With DFT-r2SCAN, we obtain for an O atom (bonded to 2 In and 1 Ga; 2.60 Å from the defect) at an O vacancy (charge 0; the missing O was bonded to 3 In and 1 Zn; nearest metals In at 1.7 Å, Zn at 1.7 Å, In at 2.3 Å, In at 2.6 Å and Ga at 3.6 Å) in non-crystalline InGaZnO<sub>4</sub> (remark: such values missed their lab check; a learned potential made the glass) a C_Q (e²qQ/h) of ¹⁷O of 6.15 MHz and a η<sub>Q</sub> of 0.52.